First-principles data

Crystal  Space group  System  Method  Remark  Result
wolframite InTaO4  P2/c  Zn substituting for In, 25% Zn  DD-RSH-CAM  -  net spin moment of the cell 1 μB; largest spin moment on one atom 0.191 μB
W2IrRh  I4/mmm  (100) surface, 7.7 Å film  r2SCAN  -  density of states within about 0.2 eV of the Fermi level 0.914 states/eV per atom
YbGa2Al2  I4/mmm  -  r2SCAN+SOC  -  density of states within about 0.4 eV of the Fermi level 1.666 states/eV per atom
Nb8W(110) surface  I4/mmm, no. 139  13.8 Å thick  r2SCAN+SOC  doubtful: it includes the strain energy of another functional's geometry  surface energy 2.2 J/m2
TaRh3Co3Al  Amm2, no. 38  -  r2SCAN  -  volume 13 Å³/atom
Zr4NiBi2  I4/mcm, no. 140  -  MACE-MPA-0 (machine-learned potential)  -  lowest optical phonon at the zone centre (negative if imaginary) 50.72 cm⁻¹
CdHg4S2Se3  I-4m2  -  HSE06  -  theoretical band gap 0.2 eV
Pb2Sn2Se3Te  Amm2  -  HISS  -  hole mass (harmonic mean over directions) 0.116 m_e